reaction hfac* + O* → CF3C(O)CC(CF3)O* + OH* on Rh(211), hfac: hexafluoroacetylacetonate | rev-vdW-DF2 (remark: the barrier may be too low, as DFT didn't follow the whole path) | length of the breaking C-H bond in the transition state: 1.48 angstrom | TS H···O distance (bond formation): 1.16 angstrom | imaginary frequency of the transition state (magnitude, rigid slab): 945 cm^-1 | net adsorbate charge at the transition state from Bader analysis: -1.43 e | zero-point energy correction to the forward activation energy: -0.15 eV
the reaction Ru(Me-amd)* + O* → Ru(CH3NC(CH3)NCH2)* + OH* on Ru(10-15), Me-amd: N,N'-dimethylacetamidinate | rev-vdW-DF2 | length of the breaking C-H bond in the transition state: 1.42 angstrom | TS H···O distance (bond formation): 1.29 angstrom | imaginary frequency of the transition state (magnitude, rigid slab): 1457 cm^-1 | net adsorbate charge at the transition state from Bader analysis: -0.86 e | zero-point energy correction to the forward activation energy: -0.16 eV
the reaction CH3C(O)CHC(CH2)O* → CH2C(O)CHC(CH2)O* + H* on Pt(111) | rev-vdW-DF2 | length of the breaking C-H bond in the transition state: 1.45 angstrom | imaginary frequency of the transition state (magnitude, rigid slab): 841 cm^-1 | net adsorbate charge at the transition state from Bader analysis: -0.36 e | zero-point energy correction to the forward activation energy: -0.16 eV
reaction Ni(iPr-amd)2* → Ni(CH3CH(CH3)NC(CH3)NC(CH3)CH3)(iPr-amd)* + H* on Al/Ni-terminated NiAl(110), iPr-amd: N,N'-diisopropylacetamidinate | rev-vdW-DF2 | length of the breaking C-H bond in the transition state: 1.84 angstrom | imaginary frequency of the transition state (magnitude, rigid slab): 407 cm^-1 | net adsorbate charge at the transition state from Bader analysis: -1.29 e | zero-point energy correction to the forward activation energy: -0.23 eV
cyclo[CCH(O)CH2CH2CCHCH2CH2]* → cyclo[CCH(O)CH2CH2CCHCH2CH]* + H* on Ir(111) | rev-vdW-DF2 | length of the breaking C-H bond in the transition state: 1.49 angstrom | imaginary frequency of the transition state (magnitude, rigid slab): 712 cm^-1 | net adsorbate charge at the transition state from Bader analysis: -0.68 e | zero-point energy correction to the forward activation energy: -0.10 eV
CH2N* → HCN* + H* step on the Ni-terminated δ-Ni2Si(100) slab (axes b < a < c) | rev-vdW-DF2 | length of the breaking C-H bond in the transition state: 1.42 angstrom | imaginary frequency of the transition state (magnitude, rigid slab): 680 cm^-1 | net adsorbate charge at the transition state from Bader analysis: -0.44 e | zero-point energy correction to the forward activation energy: -0.18 eV
dissociation of adsorbed HCHO into HCO* and H* on Si-terminated Mo3Si(110) | rev-vdW-DF2 | length of the breaking C-H bond in the transition state: 1.90 angstrom | imaginary frequency of the transition state (magnitude, rigid slab): 164 cm^-1 | net adsorbate charge at the transition state from Bader analysis: -1.12 e | zero-point energy correction to the forward activation energy: -0.16 eV
reaction Mo((CH3)3CN)2(N(CH3)2)2* → Mo(CH3C(CH2)(CH3)N)((CH3)3CN)(N(CH3)2)2* + H* on Mo(110) precovered with 1.1 (CH3)3CN per nm², in-plane cell area 1.75 nm² | rev-vdW-DF2 | length of the breaking C-H bond in the transition state: 1.57 angstrom | imaginary frequency of the transition state (magnitude, rigid slab): 1109 cm^-1 | net adsorbate charge at the transition state from Bader analysis: -1.96 e | zero-point energy correction to the forward activation energy: -0.18 eV
reaction CH3C(CH2)CH3* → CH3C(CH2)CH2* + H* on Al-terminated RuAl(100) precovered with 1.9 tmm per nm², 1.07 nm² cell, tmm: trimethylenemethane | rev-vdW-DF2 | length of the breaking C-H bond in the transition state: 1.69 angstrom | imaginary frequency of the transition state (magnitude, rigid slab): 722 cm^-1 | net adsorbate charge at the transition state from Bader analysis: -1.43 e | zero-point energy correction to the forward activation energy: -0.14 eV
the reaction CHC* → C2* + H* on Si-terminated C54-TiSi2(111) | rev-vdW-DF2 (remark: the surface itself rearranges) | length of the breaking C-H bond in the transition state: 1.53 angstrom | imaginary frequency of the transition state (magnitude, rigid slab): 959 cm^-1 | net adsorbate charge at the transition state from Bader analysis: -2.44 e | zero-point energy correction to the forward activation energy: -0.14 eV
CH3CHCH2(ads) → CH2CHCH2(ads) + H(ads) on CoSi2(110) with mixed Co/Si termination | rev-vdW-DF2 | length of the breaking C-H bond in the transition state: 1.52 angstrom | imaginary frequency of the transition state (magnitude, rigid slab): 790 cm^-1 | net adsorbate charge at the transition state from Bader analysis: -0.71 e | zero-point energy correction to the forward activation energy: -0.13 eV
reaction cyclo[CH2CH2CH2CHCH]* → cyclo[CH2CH2CHCHCH]* + H* on N-terminated ε-TaN(10-11) | rev-vdW-DF2 | length of the breaking C-H bond in the transition state: 1.74 angstrom | imaginary frequency of the transition state (magnitude, rigid slab): 926 cm^-1 | net adsorbate charge at the transition state from Bader analysis: -1.05 e | zero-point energy correction to the forward activation energy: -0.15 eV
CH3CH2CH2C(ads) → CH3CH2CHC(ads) + H(ads) on NiSi(111) with mixed Ni/Si termination | rev-vdW-DF2 | length of the breaking C-H bond in the transition state: 1.57 angstrom | imaginary frequency of the transition state (magnitude, rigid slab): 790 cm^-1 | net adsorbate charge at the transition state from Bader analysis: -1.76 e | zero-point energy correction to the forward activation energy: -0.14 eV
bond scission of adsorbed CHNC(CH₃)NC that gives CNC(CH₃)NC* and H* on nickel (111) | rev-vdW-DF2 | length of the breaking C-H bond in the transition state: 1.44 angstrom | imaginary frequency of the transition state (magnitude, rigid slab): 408 cm^-1 | net adsorbate charge at the transition state from Bader analysis: -0.70 e | zero-point energy correction to the forward activation energy: -0.14 eV
the reaction TaCp2* → Ta(cyclo[CCHCHCHCH])(Cp)* + H* on Si-terminated TaSi2(10-12) | rev-vdW-DF2 (remark: the surface itself rearranges) | length of the breaking C-H bond in the transition state: 1.45 angstrom | imaginary frequency of the transition state (magnitude, rigid slab): 954 cm^-1 | net adsorbate charge at the transition state from Bader analysis: 0.06 e | zero-point energy correction to the forward activation energy: -0.11 eV
surface reaction CH3NCHO_ads → CH3NCO_ads + H_ads on single-crystal Cu(111) | rev-vdW-DF2 | length of the breaking C-H bond in the transition state: 1.71 angstrom | imaginary frequency of the transition state (magnitude, rigid slab): 619 cm^-1 | net adsorbate charge at the transition state from Bader analysis: -0.60 e | zero-point energy correction to the forward activation energy: -0.20 eV
CH3OH(ads) → CH2OH(ads) + H(ads) on CoSi(100) with mixed Co/Si termination | rev-vdW-DF2 | length of the breaking C-H bond in the transition state: 1.75 angstrom | imaginary frequency of the transition state (magnitude, rigid slab): 598 cm^-1 | net adsorbate charge at the transition state from Bader analysis: -0.13 e | zero-point energy correction to the forward activation energy: -0.17 eV
reaction CH3CC* + O* → CH2CC* + OH* on the W(110) surface | rev-vdW-DF2 | length of the breaking C-H bond in the transition state: 1.50 angstrom | TS H···O distance (bond formation): 1.18 angstrom | imaginary frequency of the transition state (magnitude, rigid slab): 1206 cm^-1 | net adsorbate charge at the transition state from Bader analysis: -2.26 e | zero-point energy correction to the forward activation energy: -0.15 eV
dissociation of adsorbed CH2CHCHC into CHCHCHC* and H* on Al-terminated Al3Ti(110) | rev-vdW-DF2 | length of the breaking C-H bond in the transition state: 1.81 angstrom | imaginary frequency of the transition state (magnitude, rigid slab): 896 cm^-1 | net adsorbate charge at the transition state from Bader analysis: -2.96 e | zero-point energy correction to the forward activation energy: -0.18 eV
the reaction Pt(Cp)* → Pt(cyclo[CCHCHCHCH])* + H* on Si-terminated PtSi(011) (axes b < a < c) | rev-vdW-DF2 (remark: the barrier may be too low, as DFT didn't follow the whole path) | length of the breaking C-H bond in the transition state: 1.58 angstrom | imaginary frequency of the transition state (magnitude, rigid slab): 867 cm^-1 | net adsorbate charge at the transition state from Bader analysis: -1.36 e | zero-point energy correction to the forward activation energy: -0.15 eV
C2H5* dissociation to C2H4* + H* over N-precovered (10.9 nm⁻²), Al-terminated θ-CuAl2(001), in-plane cell area 1.46 nm² | rev-vdW-DF2 (remark: the surface itself rearranges; may include a further rebuilding of the surface) | length of the breaking C-H bond in the transition state: 1.91 angstrom | imaginary frequency of the transition state (magnitude, rigid slab): 294 cm^-1 | net adsorbate charge at the transition state from Bader analysis: -0.78 e | zero-point energy correction to the forward activation energy: -0.13 eV
cyclo[C(CHCH3)CHCHCHCH]* → cyclo[C(CHCH2)CHCHCHCH]* + H* on Ru/Si-terminated CsCl-type RuSi(110) | rev-vdW-DF2 | length of the breaking C-H bond in the transition state: 1.68 angstrom | imaginary frequency of the transition state (magnitude, rigid slab): 758 cm^-1 | net adsorbate charge at the transition state from Bader analysis: -0.40 e | zero-point energy correction to the forward activation energy: -0.15 eV
cyclo[CH2CH2CH2CHCH](a) → cyclo[CH2CH2CHCHCH](a) + H(a) step on a Mo5Si3(110) slab with Si termination | rev-vdW-DF2 | length of the breaking C-H bond in the transition state: 1.54 angstrom | imaginary frequency of the transition state (magnitude, rigid slab): 915 cm^-1 | net adsorbate charge at the transition state from Bader analysis: -1.47 e | zero-point energy correction to the forward activation energy: -0.16 eV
Rh(CH2CHCH2)3(ads) → Rh(CH2CHCH2)2(CH2CHCH)(ads) + H(ads) on RhAl(110) with mixed Al/Rh termination | rev-vdW-DF2 (remark: the barrier may be too low, as DFT didn't follow the whole path) | length of the breaking C-H bond in the transition state: 1.62 angstrom | imaginary frequency of the transition state (magnitude, rigid slab): 725 cm^-1 | net adsorbate charge at the transition state from Bader analysis: -0.19 e | zero-point energy correction to the forward activation energy: -0.13 eV
elementary step CH2OH* → CHOH* + H* on the Si-terminated (011) surface of IrSi (axes b < a < c) | rev-vdW-DF2 | length of the breaking C-H bond in the transition state: 1.65 angstrom | imaginary frequency of the transition state (magnitude, rigid slab): 485 cm^-1 | net adsorbate charge at the transition state from Bader analysis: -0.48 e | zero-point energy correction to the forward activation energy: -0.15 eV
reaction CH2C(O)CHC(CH)O* + O* → CH2C(O)CHC(C)O* + OH* on the Co(0001) surface | rev-vdW-DF2 | length of the breaking C-H bond in the transition state: 1.52 angstrom | TS H···O distance (bond formation): 1.29 angstrom | imaginary frequency of the transition state (magnitude, rigid slab): 1634 cm^-1 | net adsorbate charge at the transition state from Bader analysis: -2.47 e | zero-point energy correction to the forward activation energy: -0.12 eV
C2H5* -> C2H4* + H* on RhSi(011) with the MnP structure, Si-terminated, in the b < a < c setting | rev-vdW-DF2 | length of the breaking C-H bond in the transition state: 1.72 angstrom | imaginary frequency of the transition state (magnitude, rigid slab): 601 cm^-1 | net adsorbate charge at the transition state from Bader analysis: -0.61 e | zero-point energy correction to the forward activation energy: -0.17 eV
reaction C2H4* → CH2CH* + H* on Si-terminated ZrSi2(021) (axes c < a < b) | rev-vdW-DF2 (remark: the barrier may be too low, as DFT didn't follow the whole path) | length of the breaking C-H bond in the transition state: 1.73 angstrom | imaginary frequency of the transition state (magnitude, rigid slab): 850 cm^-1 | net adsorbate charge at the transition state from Bader analysis: -1.75 e | zero-point energy correction to the forward activation energy: -0.16 eV
CH3N(ads) → CH2N(ads) + H(ads) on HfN(100) with mixed Hf/N termination | rev-vdW-DF2 (remark: the program warned about an electronic state) | length of the breaking C-H bond in the transition state: 1.66 angstrom | imaginary frequency of the transition state (magnitude, rigid slab): 564 cm^-1 | net adsorbate charge at the transition state from Bader analysis: -1.11 e | zero-point energy correction to the forward activation energy: -0.16 eV
the reaction cyclo[CH2CH2CH2CH2CH2CH2CH2CH]* → cyclo[CH2CH2CH2CH2CH2CH2CHCH]* + H* on Al/Ir-terminated IrAl(110) | rev-vdW-DF2 | length of the breaking C-H bond in the transition state: 1.54 angstrom | imaginary frequency of the transition state (magnitude, rigid slab): 725 cm^-1 | net adsorbate charge at the transition state from Bader analysis: -0.15 e | zero-point energy correction to the forward activation energy: -0.10 eV